Simulation summary

Compound; Symmetry; Theory; Work function [eV]
SbScTi(001) surface; I4/mmm; r2SCAN+rVV10; 2.9